Simulation summary

formula  space group  system  theory  remark  result
rhombohedral Sn5Ge6Si3  #160  (0001) biaxial strain, ε = -1%  PET-OMat-S+D3(BJ) (machine-learned potential)  -  elastic strain energy 1.971 meV atom⁻¹; mean in-plane normal stress in the tension-positive convention -1.216 GPa
monoclinic Ti3Nb2Cr3N8 (titanium niobium chromium nitride)  #6  (010) biaxial strain, ε = +3.6%  SevenNet-0 (machine-learned potential)  -  elastic strain energy 10.86 meV atom⁻¹; mean in-plane normal stress in the tension-positive convention 5.357 GPa
ZrNCl  -  2D slab, uniaxial ΔL/L0 = +1.5% along the in-plane direction orthogonal to a shortest lattice vector  DFT (LDA)  -  elastic strain energy 1.729 meV atom⁻¹; in-plane uniaxial stress (+ tensile, − compressive) 2.003 N/m
hexagonal RbPb2PBr2  #187  (0001) biaxial strain, ε = -1%  DFT-PBEsol  -  elastic strain energy 1.081 meV atom⁻¹; mean in-plane normal stress in the tension-positive convention -0.516 GPa
trigonal CsRbCl2 (cesium rubidium chloride)  #164  (0001) biaxial strain, ε = +1%  vdW-DF-cx  -  elastic strain energy 0.615 meV atom⁻¹; mean in-plane normal stress in the tension-positive convention 0.261 GPa
monoclinic Ti4PtPd3Si8 (titanium platinum palladium silicide)  #6  +3.6% shear deformation between [010] and [001]  PET-MAD-S 1.6 (machine-learned potential)  -  elastic strain energy 3.094 meV atom⁻¹; τ 1.835 GPa
cubic RbCdF3 (rubidium cadmium fluoride)  #221  under biaxial strain of -2.25% in the (110) plane, other dimensions fixed  RPBE  -  elastic strain energy 7.988 meV atom⁻¹; mean in-plane normal stress in the tension-positive convention -2.672 GPa
beta-FeB  Pnma  +2% biaxial strain in the (001) plane  PET-OMat-S (machine-learned potential)  -  elastic strain energy 8.578 meV atom⁻¹; mean in-plane normal stress in the tension-positive convention 8.430 GPa
monoclinic Hf3Zr2C4N  #8  (100) biaxial strain, ε = -2%  PET-OMat-S (machine-learned potential)  -  elastic strain energy 16.30 meV atom⁻¹; mean in-plane normal stress in the tension-positive convention -10.79 GPa
monoclinic InGaO3  #12  (001) biaxial strain, ε = +1.5%  DFT-PBEsol  -  elastic strain energy 4.395 meV atom⁻¹; mean in-plane normal stress in the tension-positive convention 4.016 GPa
InGa2AlP4  Pm  +0.5% biaxial strain in the (010) plane  CHGNet 0.3.0 (machine-learned potential)  -  elastic strain energy 0.296 meV atom⁻¹; mean in-plane normal stress in the tension-positive convention 0.395 GPa
Pt7Ni  P2/m  -1% biaxial strain in the (001) plane  MACE-MPA-0 (machine-learned potential)  -  elastic strain energy 3.427 meV atom⁻¹; mean in-plane normal stress in the tension-positive convention -3.717 GPa
monoclinic SrAg4PbO4 (strontium silver lead oxide)  #5  (010) biaxial strain, ε = -1.5%  MACE-MPA-0 (machine-learned potential)  -  elastic strain energy 1.983 meV atom⁻¹; mean in-plane normal stress in the tension-positive convention -1.103 GPa
trigonal Pb2Ge5Si5  #156  (0001) biaxial strain, ε = -0.8%  MACE-MPA-0 (machine-learned potential)  -  elastic strain energy 1.165 meV atom⁻¹; mean in-plane normal stress in the tension-positive convention -0.942 GPa
Sr2MgWO6  Fm-3m  +3.6% biaxial strain in the (001) plane, other dimensions held  PET-MAD-S 1.6 (machine-learned potential)  -  elastic strain energy 29.63 meV atom⁻¹; mean in-plane normal stress in the tension-positive convention 9.675 GPa
Ge3Si  R-3m  +1% biaxial strain in the (0001) plane  PET-MAD-S 1.6 (machine-learned potential)  -  elastic strain energy 2.110 meV atom⁻¹; mean in-plane normal stress in the tension-positive convention 1.500 GPa
monoclinic IrPtNi6Si8 (iridium platinum nickel silicide)  #6  under biaxial strain of +2.4% in the (001) plane, other dimensions fixed  PET-OMat-S (machine-learned potential)  -  elastic strain energy 17.14 meV atom⁻¹; mean in-plane normal stress in the tension-positive convention 8.373 GPa
GeSb2Te4  -  2D slab, -1% uniaxial strain along the shortest lattice vector  PET-MAD-S 1.6 (machine-learned potential)  -  elastic strain energy 0.472 meV atom⁻¹; in-plane uniaxial stress (+ tensile, − compressive) -0.683 N/m
trigonal Sn2PtS5Se  #156  uniaxial strain ∥ [0001]: +1%, transverse dimensions constant  DFT (LDA)  doubtful: it includes the strain energy of another functional's geometry  elastic strain energy 1.602 meV atom⁻¹
monoclinic Sc3In2N5 (scandium indium nitride)  #12  -0.5% uniaxial deformation along [001]  DFT-PBEsol  -  elastic strain energy 0.359 meV atom⁻¹; longitudinal stress in uniaxial tension (+) or compression (−) -1.710 GPa
B2 ScAl  #221  (111) biaxial strain, ε = +4.5%  PET-OMAD-S (machine-learned potential)  -  elastic strain energy 42.79 meV atom⁻¹; mean in-plane normal stress in the tension-positive convention 7.377 GPa
zinc-blende InSb  -  (111) biaxial strain, ε = +1%  DFT-PBE  -  elastic strain energy 1.713 meV atom⁻¹; mean in-plane normal stress in the tension-positive convention 0.753 GPa
Al3GaO6  Cm  +4.5% biaxial strain in the (010) plane  DFT-PBE  -  elastic strain energy 45.72 meV atom⁻¹; mean in-plane normal stress in the tension-positive convention 15.12 GPa
orthorhombic AlB2N3  #44  +0.75% shear deformation between [010] and [001]  MACE-MPA-0 (machine-learned potential)  -  elastic strain energy 0.298 meV atom⁻¹; τ 1.738 GPa
monoclinic LaY3O6 (lanthanum yttrium oxide)  #8  uniaxial strain ∥ [001]: +1.6%, transverse dimensions constant  DFT-PBEsol  -  elastic strain energy 2.264 meV atom⁻¹; longitudinal stress in uniaxial tension (+) or compression (−) 3.478 GPa
antiperovskite Co3AlC  -  +3% shear deformation between [110] and [001]  DFT-PBEsol  -  elastic strain energy 2.761 meV atom⁻¹; τ 2.951 GPa
α-CsCl  Pm-3m  -1.5% biaxial strain in the (001) plane  DFT-PBEsol  -  elastic strain energy 2.277 meV atom⁻¹; mean in-plane normal stress in the tension-positive convention -0.662 GPa
tetragonal BaTiO3  -  uniaxial strain ∥ [001]: +1%, transverse dimensions constant  vdW-DF-cx  -  elastic strain energy 0.518 meV atom⁻¹; longitudinal stress in uniaxial tension (+) or compression (−) 1.319 GPa
CoAgCuAl  I-4m2  +1% biaxial strain in the (001) plane  PET-OMat-S (machine-learned potential)  -  elastic strain energy 1.356 meV atom⁻¹; mean in-plane normal stress in the tension-positive convention 1.613 GPa
rhombohedral intermetallic PtFe  #166  +3% shear deformation between [0001] and [1-100]  SevenNet-l3i5 (machine-learned potential)  -  elastic strain energy 2.442 meV atom⁻¹; τ 1.789 GPa
rhombohedral intermetallic RuPt  #166  (0001) biaxial strain, ε = +1%  PET-MAD-S 1.6 (machine-learned potential)  -  elastic strain energy 4.932 meV atom⁻¹; mean in-plane normal stress in the tension-positive convention 5.455 GPa
cubic intermetallic TaAg3  #221  -1.5% uniaxial deformation along [111]  PET-OMat-S (machine-learned potential)  -  elastic strain energy 1.350 meV atom⁻¹; longitudinal stress in uniaxial tension (+) or compression (−) -1.449 GPa